DFT results

MACE-MPA-0 (machine-learned potential) run on Co2Pt3Ni2 [R3m] finished: atomic volume = 13.4 Å3/atom
PET-MAD-S 1.6 (machine-learned potential) run on Nb4RhCu [Cmmm] finished: atomic volume = 16.5 Å3/atom